When FeS2Sc6 in P-62m is calculated with r²SCAN, the ⟨V_Bader⟩(Sc) is 13.7 Å3, the ⟨V_Bader⟩(Fe) is 33.4 Å3 and the ⟨V_Bader⟩(S) is 26.2 Å3.

We ran r²SCAN on Al3Ge2La3Rh in P-62m and found that its ⟨V_Bader⟩(La) is 22.5 Å3, its ⟨V_Bader⟩(Rh) is 29.9 Å3, its ⟨V_Bader⟩(Al) is 15.8 Å3 and its ⟨V_Bader⟩(Ge) is 29.2 Å3.

When C6H6O6U in Pnnm is calculated with r2SCAN+rVV10, the ⟨V_Bader⟩(U) is 14.9 Å3, the ⟨V_Bader⟩(H) is 6.1 Å3, the ⟨V_Bader⟩(C) is 9.8 Å3 and the ⟨V_Bader⟩(O) is 16.7 Å3.

We ran r²SCAN on Au10InSr in Pmmm and found that its ⟨V_Bader⟩(Sr) is 18.8 Å3, its ⟨V_Bader⟩(Au) is 21.0 Å3 and its ⟨V_Bader⟩(In) is 23.1 Å3.

When AlCrSbO6 in P42nm is calculated with r2SCAN+U, the ⟨V_Bader⟩(Al) is 3.2 Å3, the ⟨V_Bader⟩(Cr) is 6.8 Å3, the ⟨V_Bader⟩(Sb) is 8.8 Å3 and the ⟨V_Bader⟩(O) is 11.8 Å3.

When ordered Hf0.5Ti2.5Ru2 in P4/mmm is calculated with r²SCAN, the ⟨V_Bader⟩(Hf) is 21.9 Å3, the ⟨V_Bader⟩(Ti) is 10.1 Å3 and the ⟨V_Bader⟩(Ru) is 20.3 Å3.

We ran r²SCAN on LaIrGeSi2 in I4mm and found that its ⟨V_Bader⟩(La) is 20.7 Å3, its ⟨V_Bader⟩(Ir) is 24.9 Å3, its ⟨V_Bader⟩(Ge) is 19.2 Å3 and its ⟨V_Bader⟩(Si) is 14.6 Å3.

When As4Rh3Sr2 in P4mm is calculated with r²SCAN, the ⟨V_Bader⟩(Sr) is 17.9 Å3, the ⟨V_Bader⟩(Rh) is 18.9 Å3 and the ⟨V_Bader⟩(As) is 22.7 Å3.

We ran r²SCAN on As3LaZn3 in Ama2 and found that its ⟨V_Bader⟩(La) is 21.9 Å3, its ⟨V_Bader⟩(Zn) is 16.0 Å3 and its ⟨V_Bader⟩(As) is 28.8 Å3.

We ran r2SCAN+rVV10 on C14H24AuKN2O6S2 in P-1 and found that its ⟨V_Bader⟩(S) is 26.6 Å3.

We ran r²SCAN on Bi2LaLi3 in P-3m1 and found that its ⟨V_Bader⟩(Li) is 4.1 Å3, its ⟨V_Bader⟩(La) is 25.4 Å3 and its ⟨V_Bader⟩(Bi) is 54.9 Å3.

We ran r2SCAN+rVV10 on C5H8N6O in P-1 and found that its ⟨V_Bader⟩(C) is 6.5 Å3, its ⟨V_Bader⟩(H) is 3.1 Å3, its ⟨V_Bader⟩(O) is 19.4 Å3 and its ⟨V_Bader⟩(N) is 15.3 Å3.